Simulation summary

RbBaHgAs (space group F-43m) by GGA-PBEsol (remark: doubtful) => mean clamped-ion dielectric constant 18.27, polarization-averaged long-wavelength refractive index 4.274
InScY2N4 (space group Cmmm, no. 65) by r²SCAN (remark: doubtful) => mean clamped-ion dielectric constant 8.576, polarization-averaged long-wavelength refractive index 2.929
CdZnGeSe4 (space group I-4, no. 82) by EV93 => mean clamped-ion dielectric constant 6.258, polarization-averaged long-wavelength refractive index 2.502
AlAgSe2O8 (space group C2/m, no. 12) by r2SCAN+D3(BJ) => mean clamped-ion dielectric constant 3.102, polarization-averaged long-wavelength refractive index 1.761
BiTlNa2I4Br2 (space group P1, no. 1) by GGA-PBEsol => mean clamped-ion dielectric constant 4.920, polarization-averaged long-wavelength refractive index 2.218
Be2Cd4STe5 (space group P3m1, no. 156) by GGA-PBEsol (remark: doubtful) => mean clamped-ion dielectric constant 8.385, polarization-averaged long-wavelength refractive index 2.896
TiHfSi2S8 (space group I-4m2, no. 119), -0.75% uniaxial strain along [100] by GGA-PBEsol (remark: doubtful) => mean clamped-ion dielectric constant 11.23, polarization-averaged long-wavelength refractive index 3.351
ordered CdS0.2Te0.8 (space group I-4, no. 82) by GGA-PBEsol (remark: doubtful) => mean clamped-ion dielectric constant 8.690, polarization-averaged long-wavelength refractive index 2.948
AuAgSrBaO4 (space group P-1, no. 2) by r²SCAN (remark: doubtful) => mean clamped-ion dielectric constant 7.172, polarization-averaged long-wavelength refractive index 2.678
GaIn2ScN4 (space group C2/m, no. 12), +3% biaxial strain in the (010) plane, other dimensions held by r²SCAN (remark: doubtful) => mean clamped-ion dielectric constant 9.316, polarization-averaged long-wavelength refractive index 3.052
Mg2Cd2STe3 (space group Cm), -3.6% biaxial strain in the (001) plane, other dimensions held by GGA-PBEsol (remark: doubtful) => mean clamped-ion dielectric constant 6.639, polarization-averaged long-wavelength refractive index 2.577
Cd2MgSe3 (space group Cc, no. 9) by r2SCAN+D4 => mean clamped-ion dielectric constant 5.539, polarization-averaged long-wavelength refractive index 2.354
HgCdMg2Se4 (space group Pm, no. 6), +1.5% biaxial strain in the (100) plane, other dimensions held by r²SCAN (remark: doubtful) => mean clamped-ion dielectric constant 5.550, polarization-averaged long-wavelength refractive index 2.356
Au2GeSiS4 (space group Fmm2), on the lattice of Ag2GeSiS4 by SOGGA (remark: doubtful) => mean clamped-ion dielectric constant 11.00, polarization-averaged long-wavelength refractive index 3.317
ScCsGeBr6 (space group P312, no. 149), at 1 GPa by GGA-PBEsol => mean clamped-ion dielectric constant 3.915, polarization-averaged long-wavelength refractive index 1.979
SnZn2Te4 (space group I-4, no. 82) by r2SCAN+D3(BJ) (remark: doubtful) => mean clamped-ion dielectric constant 9.766, polarization-averaged long-wavelength refractive index 3.125
MgCdSe2 (space group P-4m2), +1.5% biaxial strain in the (100) plane, other dimensions held by r2SCAN+D4 => mean clamped-ion dielectric constant 5.221, polarization-averaged long-wavelength refractive index 2.285
Zn2Ag4Si2Se3S5 (space group P1, no. 1), +4.5% uniaxial strain along [100], other dimensions held by GGA-PBEsol (remark: doubtful) => mean clamped-ion dielectric constant 7.357, polarization-averaged long-wavelength refractive index 2.712
PdBaO3 (space group P6_3/mmc, no. 194) by r²SCAN => mean clamped-ion dielectric constant 5.338, polarization-averaged long-wavelength refractive index 2.310
barium aluminum oxide (space group Ama2, no. 40), +2% biaxial strain in the (001) plane by LDA => mean clamped-ion dielectric constant 3.050, polarization-averaged long-wavelength refractive index 1.746; vs measured: unstrained BaAl2O4 (P63): refractive index 1.683 (at 589 nm)
BaCl4 (space group P-1) by HLE16 => mean clamped-ion dielectric constant 3.176, polarization-averaged long-wavelength refractive index 1.782
Ga2BaSe2Te2 (space group Cccm, no. 66) by GGA-PBEsol (remark: doubtful) => mean clamped-ion dielectric constant 7.717, polarization-averaged long-wavelength refractive index 2.778
aluminium monoxycarbide (space group R-3m, no. 166) by GGA-PBEsol (remark: doubtful) => mean clamped-ion dielectric constant 6.047, polarization-averaged long-wavelength refractive index 2.459; vs measured: Al2CO (hexagonal, P63mc): refractive index 2.11 (at 589 nm, in the basal plane)
ST12 elemental silicon by GGA-PBEsol => mean clamped-ion dielectric constant 24.66, polarization-averaged long-wavelength refractive index 4.966; vs measured: Si (Fd-3m): electronic permittivity 11.9 (optical frequency), refractive index 3.42 (at 4000 nm)
GaMg2AgS4 (space group I-42m, no. 121) by GGA-PBEsol => mean clamped-ion dielectric constant 5.448, polarization-averaged long-wavelength refractive index 2.334, signed birefringence (nε − nω) -0.078
PbGe3Si2N8 (space group R-3m, no. 166) by GGA-PBEsol (remark: doubtful) => mean clamped-ion dielectric constant 7.185, average lattice thermal conductivity at 300 K 14.09 W/(m K), lattice thermal conductivity κ⊥ (normal to c) at 300 K 12.38 W/(m K), phonon thermal conductivity along the c-axis at 300 K 17.52 W/(m K), mean κ_lat of the monoisotopic crystal at T = 300 K 14.37 W/(m K), polarization-averaged long-wavelength refractive index 2.681
TiAg2BeSe4 (space group I-42m, no. 121), on the lattice of BeAg2TiS4 by r2SCAN+D3(BJ) (remark: doubtful) => mean clamped-ion dielectric constant 9.389, polarization-averaged long-wavelength refractive index 3.064
Ga3Ir3TiHf2Mg3 (space group Imm2, no. 44) by GGA-PBEsol (remark: doubtful) => mean clamped-ion dielectric constant 19.94, polarization-averaged long-wavelength refractive index 4.466
KNbO3 (space group P4mm) by HLE16 => mean clamped-ion dielectric constant 5.497, polarization-averaged long-wavelength refractive index 2.345, signed birefringence (nε − nω) -0.362; vs measured: KNbO3 (Amm2): electronic permittivity 4.5 (single crystal, at 1060 nm, square of refractive index at 1.06 um), refractive index 2.21 (single crystal), size of the birefringence 0.1478 (single crystal)
Zn2Ag4Si2Se7S (space group P1, no. 1) by GGA-PBEsol (remark: doubtful) => mean clamped-ion dielectric constant 8.161, polarization-averaged long-wavelength refractive index 2.857
AlLaSe2 (space group P2_1/m, no. 11) by N12 (remark: doubtful) => mean clamped-ion dielectric constant 13.92, polarization-averaged long-wavelength refractive index 3.731
LiKRbAs (space group P2_1/m, no. 11) by r²SCAN (remark: doubtful) => mean clamped-ion dielectric constant 5.461, polarization-averaged long-wavelength refractive index 2.337